First-principles data

Task: estimate the r2SCAN with HSE06 band edges result for Tl3Rh on an a-SiO2 substrate (remark: a learned potential made the glass; doubtful).
Answer: hole injection barrier 5.308 eV

Q: What does r2SCAN+rVV10 with HSE06 band edges give for an IrO2(100) contact to BiAlO3(11-20) (remark: this method failed a lab check: a barrier's change between two metals on one substrate)?
A: The hole injection barrier is 2.43 eV.

Task: estimate the r2SCAN with hybrid band edges result for a-Sc2O3 deposited on GaN (remark: a learned potential made the glass).
Answer: valence band offset (barrier for holes) 1.067 eV
Experimentally, the interface of GaN with Sc2O3 has a valence band offset of 0.4 eV (GaN's edge is the higher, plasma-enhanced MBE film, XPS).

Q: What does r2SCAN with HSE06 band edges give for crystalline NbZr on an a-HfO2 substrate, interfacial oxygen 2 nm⁻² (remark: a learned potential made the glass; doubtful)?
A: The hole injection barrier is 4.374 eV.

Q: What does r2SCAN with hybrid band edges give for a-Ba0.9Al0.1O1.05 deposited on 4H-SiC (remark: a learned potential made the glass)?
A: The valence band offset (barrier for holes) is 1.149 eV.

Task: estimate the r2SCAN with HSE06 band edges result for Mn3Zr on an a-ZrO2 substrate (remark: a learned potential made the glass; doubtful).
Answer: hole injection barrier 4.096 eV

Task: estimate the r2SCAN with HSE06 band edges result for In on an a-HfSiO4 substrate (remark: a learned potential made the glass; doubtful).
Answer: hole injection barrier 4.541 eV

Task: estimate the r2SCAN with HSE06 band edges result for AlMo on an a-SiO2 substrate (remark: a learned potential made the glass; doubtful).
Answer: hole injection barrier 5.276 eV